Calculated properties

V2Al in I4/mmm | DFT-HSE06 | volume per atom: 13.9 Å³ per atom
Zn3Be2S2Se3 in R3m | DFT-HSE06 | electron effective mass: 0.22 m_e
K4AuCl3 in Pm-3m | MACE-MPA-0 (machine-learned potential) | bulk modulus B0: 18 GPa
CsGeTlCl6 in P312 | PBEsol+D3(BJ) (remark: doubtful: it includes the strain energy of another functional's geometry) | formation enthalpy: -1.17 eV per atom